Calculated properties

Compound, System, Theory, Remark, Result
"Mo-doped β-Ga2O3 (C2/m, 2.5% of Ga sites substituted, 9.5×10²⁰ cm⁻³)", "periodically repeated neutral dopants, site with 6 O neighbors, r2SCAN lattice constants of the pristine host, no SOC", TASK on r2SCAN geometries, not checked against measurements, calculated mean energy of the lowest majority-spin impurity band in the gap (above the valence band edge) 2.48 eV; calculated bottom of the lowest majority-spin impurity band in the gap (above the valence band edge) 2.47 eV; calculated top of the lowest majority-spin impurity band in the gap (above the valence band edge) 2.49 eV; occupancy f of the lowest majority-spin impurity band (IB) in the gap 100 %; share on Mo of the lowest majority-spin impurity band in the gap 82 %; share on Mo's neighbors of the lowest majority-spin impurity band in the gap 10 %
SnO2 (P42/mnm) with Mo on 2.08% of the Sn sites (5.7×10²⁰ cm⁻³), "periodic array of neutral dopants, at the undoped r2SCAN lattice, no spin-orbit coupling", LAK on r2SCAN geometries, not checked against measurements, calculated mean energy of the lowest majority-spin impurity band in the gap (above the valence band edge) 1.25 eV; calculated bottom of the lowest majority-spin impurity band in the gap (above the valence band edge) 1.25 eV; calculated top of the lowest majority-spin impurity band in the gap (above the valence band edge) 1.26 eV; occupancy f of the lowest majority-spin impurity band (IB) in the gap 100 %; share on Mo of the lowest majority-spin impurity band in the gap 76 %; share on Mo's neighbors of the lowest majority-spin impurity band in the gap 9 %
"GaN (hexagonal, P63mc) with 2.78% Si occupancy on the N site (1.2×10²¹ cm⁻³)", "neutral dopants in a periodic supercell, undoped r2SCAN lattice parameters, without SOC", r²SCAN, not checked against measurements; the valence band edge is ill-defined, calculated mean energy of the lowest majority-spin impurity band in the gap (above the valence band edge) 0.39 eV; calculated bottom of the lowest majority-spin impurity band in the gap (above the valence band edge) 0.15 eV; calculated top of the lowest majority-spin impurity band in the gap (above the valence band edge) 0.61 eV; occupancy f of the lowest majority-spin impurity band (IB) in the gap 100 %; share on Si of the lowest majority-spin impurity band in the gap 22 %; share on Si's neighbors of the lowest majority-spin impurity band in the gap 28 %